Calculated properties

Crystal; System; Theory; Remark; Result
Si(OEt)4 adsorbed on bare Ta(110); molecularly adsorbed at 0.81 per nm²; r2SCAN+rVV10; at best metastable, as a reacted form is lower in r2SCAN+rVV10; "net charge of the adsorbed species by Bader partitioning -1.17 e; adsorbate-induced work-function shift, Δφ -1.58 eV"
atomic I adsorbed on Al/Rh-terminated RhAl(110) precovered with 4.9 I per nm²; 1.01 nm² cell; rev-vdW-DF2; -; "net charge of the adsorbed species by Bader analysis -0.41 e; ΔWF on adsorption 0.12 eV; ω_max of the adsorbate (harmonic) 114 cm-1"
TiF₄ adsorbed on the Al-terminated Al₃Ti(110) surface precovered with 17.1 Al atoms/nm²; 1.4 nm² surface supercell; rev-vdW-DF2; -; "net charge of the adsorbed species by Bader analysis -0.99 e; ΔWF on adsorption 0.14 eV; ω_max of the adsorbate (harmonic) 738 cm-1"
CH₃CHI on Mo(110) with 10.7 preadsorbed O atoms per nm²; 1.12 nm² surface supercell; rev-vdW-DF2; "the layer rearranges into a higher form than its reference, and a lower one may exist; an adsorbed state may be short-lived; the layer has a lower arrangement that the search missed"; "net charge of the adsorbed species by Bader analysis -0.19 e; ΔWF on adsorption -0.73 eV; ω_max of the adsorbate (harmonic) 3041 cm-1"
SiH₃ on the Ir(111) surface at a hexafluoroacetylacetonate precoverage of 1.9 nm⁻²; 1.61 nm² cell, hfac: hexafluoroacetylacetonate; rev-vdW-DF2; "a bond is so stretched that an adsorbate may be little more than its pieces; an adsorbed state may be short-lived"; "net charge of the adsorbed species by Bader analysis 0.83 e; ΔWF on adsorption -0.16 eV; ω_max of the adsorbate (harmonic) 2124 cm-1"
RuCp2 adsorbed on amorphous Si3N4 with 4.3 F and 4.3 NH per nm²; coverage 0.86 per nm², intact; r2SCAN+rVV10; "one small patch, and a learned potential made the glass; the surface is metastable, as it has a lower form"; "net charge of the adsorbed species by Bader partitioning 0.03 e; vacuum level shift ΔE_vac due to adsorption -0.24 eV"
HCl adsorbed on Si-terminated PtSi(011) (axes b < a < c) carrying 7.6 preadsorbed Pt per nm²; 1.58 nm² surface supercell; rev-vdW-DF2; "an adsorbed state may be short-lived; the layer has a lower arrangement that the search missed"; "net charge of the adsorbed species by Bader analysis -0.01 e; ΔWF on adsorption -0.02 eV; ω_max of the adsorbate (harmonic) 1702 cm-1"
acetic acid adsorbed on GaN(0001), with three F for every four top Ga atoms; molecularly adsorbed at 0.95 per nm²; r2SCAN+rVV10; "the slab has an unscreened polarization field; a bond of the surface opens"; "net charge of the adsorbed species by Bader partitioning 0.14 e; vacuum level shift ΔE_vac due to adsorption -0.56 eV"
CH3CH2OH adsorbed on Ru(0001) precovered with 2.9 CH2CHCH2 per nm²; 1.02 nm² cell; rev-vdW-DF2; -; "net charge of the adsorbed species by Bader analysis -0.04 e; ΔWF on adsorption -0.29 eV; ω_max of the adsorbate (harmonic) 3250 cm-1"
SiH₃SiHSiH₃ adsorbed on Ni-precovered (15.6 nm⁻²) Si-terminated NiSi₂(111); 1.15 nm² surface supercell; rev-vdW-DF2; "the surface itself rearranges; an adsorbate has partly split; an adsorbed state may be short-lived"; "net charge of the adsorbed species by Bader analysis 0.39 e; ΔWF on adsorption -0.31 eV; ω_max of the adsorbate (harmonic) 2174 cm-1"
3DMAS on a bare Pd(111) slab; molecularly adsorbed at 0.95 per nm²; r2SCAN+rVV10; "partly dissociated, with a bond stretched by over 18%; at best metastable, as a reacted form is lower in r2SCAN+rVV10"; "net charge of the adsorbed species by Bader partitioning 0.43 e; adsorbate-induced work-function shift, Δφ -1.44 eV"
SiMe3(NHSiMe3) adsorbed on Si0.5Ge0.5(100), with OH on each dimer's Si and H on its Ge, on alternate sides of the row; molecularly adsorbed at 0.82 per nm²; r2SCAN+rVV10; one random arrangement of the alloy; "net charge of the adsorbed species by Bader partitioning 0.07 e; vacuum level shift ΔE_vac due to adsorption -0.29 eV"